| Compound | Space group | measured | Functional | Result |
|---|---|---|---|---|
| Rb3FeTi7O17 | Cm | - | r2SCAN meta-GGA | largest local spin magnetic moment μ$_{spin}$ 4.120 Bohr magnetons |
| galena (lead sulfide) | Fm$\bar{3}$m | bulk modulus = 52.9 GPa | RPBE | bulk elastic modulus 48 GPa |